First-principles data

rhombohedral CsNaPb2Br6 in R3, rhombohedral, neutral missing lead atom (V_{Pb}) (site 2 of 2), 40-atom cell, chemical potentials of the pure elements
functional: DFT (PBEsol)
formation energy: 3.53 eV

tetragonal CaIn6Ga in P4/mmm, tetragonal, neutral missing indium atom (V_{In}) (site 1 of 2), 32-atom cell, chemical potentials of the pure elements
functional: PET-OMat-S (machine-learned potential)
formation energy: 0.54 eV

tetragonal CsMnF4 in P4/n, tetragonal, neutral missing fluorine atom (V_{F}) (3-fold site), 24-atom cell, chemical potentials of the pure elements
functional: hybrid DFT (HSE06)
formation energy: 3.12 eV

monoclinic BaSe2O5 in C2/c, monoclinic, neutral missing oxygen atom (V_{O}) (site 3 of 3), 32-atom cell, chemical potentials of the pure elements
functional: r²SCAN+D3(BJ)
formation energy: 2.57 eV